Simulation summary

Ga4AlPAs4 (R3m) was studied in DFT (LDA), where its mh* (harmonic average over directions) equals 0.105 mₑ.

Cs2SrSn2Se4 (C2/m) was studied in PET-MAD-S 1.6 (machine-learned potential), where its bulk modulus equals 20 GPa.

InAl5As6 (C222) was studied in DFT (r2SCAN), where its bulk modulus equals 73 GPa.

Within PET-MAD-S 1.6+D3(BJ) (machine-learned potential), RbMg4Sb3 (P4/mmm) is found to have a shear modulus (VRH average) of 16.51 GPa, a VRH-averaged elastic modulus E of 40.85 GPa, an elastic stiffness coefficient c11 of 66.13 GPa, an elastic stiffness coefficient c12 of 9.79 GPa, an elastic stiffness coefficient c13 of 11.61 GPa and an elastic stiffness coefficient c33 of 40.22 GPa.